First-principles data

- C7NbTa6 (#71), (001) plane strained biaxially by -0.5%: MACE-MPA-0 (machine-learned potential) strain energy per atom 1.244 meV/atom, mean in-plane stress (negative in compression) -3.584 GPa
- ordered MoS0.5Se1.5, two-dimensional crystal, +0.75% equibiaxial in-plane strain: r²SCAN strain energy per atom 1.480 meV/atom, average in-plane stress (tensile positive) 1.117 N/m
- BiLi2NbO6 (#146), (10-10) plane strained biaxially by -1%: MACE-MPA-0+D3(BJ) (machine-learned potential) strain energy per atom 1.552 meV/atom, mean in-plane stress (negative in compression) -2.223 GPa
- Cu2CoSnSe4 (C2), +3% biaxial strain in the (001) plane, other dimensions held: SevenNet-0 (machine-learned potential) strain energy per atom 14.62 meV/atom, mean in-plane stress (negative in compression) 3.209 GPa
- Nb3CN2 (Pmmn), -1% biaxial strain in the (001) plane: PET-OMAD-S (machine-learned potential) strain energy per atom 3.495 meV/atom, mean in-plane stress (negative in compression) -5.230 GPa
- CIn2OTi4 (#164), (0001) biaxial strain, ε∥ = -1.5%, ε⊥ = 0: MACE-MPA-0 (machine-learned potential) strain energy per atom 6.756 meV/atom, mean in-plane stress (negative in compression) -4.975 GPa
- BiSbSe2Te, two-dimensional crystal, -1% equibiaxial in-plane strain: PET-OMat-S (machine-learned potential) strain energy per atom 1.346 meV/atom, average in-plane stress (tensile positive) -0.693 N/m
- CsK2 (P63/mmc), -2% biaxial strain in the (0001) plane: LDA (remark: doubtful) strain energy per atom 2.671 meV/atom